Calculated properties

Calculations on BaAs2O6 (#15) with r2SCAN+rVV10 yield a magnetic moment of 0.00 μB per atom. Calculations on Mn2NbS6 (#162) with r2SCAN+rVV10 yield a volume of 18.8 Å³ per atom. Calculations on the (0 4 1) face of YOsB4 (#55) with r2SCAN+rVV10 yield a work function of 4.32 eV. Calculations on Ag2InAlO4 (#164) with r2SCAN yield a magnetic moment of 0.00 μB per atom. With r2SCAN, we obtain for the (114) surface of La3Pd4Ge4 (Immm) a work function of 3.60 eV. With r2SCAN, we obtain for AgBSe2 (#122) a formation energy of -0.13 eV per atom. With HSE06, as a correction to r2SCAN+rVV10, we obtain for the (010) surface of CdInSbTe (Pmn21) an ionisation energy by HSE06 of 5.01 eV and an electron affinity by HSE06 at the most stable face of 3.97 eV. With r2SCAN+U (on a learned potential's structures, which DFT didn't relax again where its forces were small, with any size correction from that potential's own relaxations), we obtain for NiWO4 (P2/c) (remark: here with no correction for the supercell's size) a migration barrier for O by vacancies in all three directions of 2.55 eV.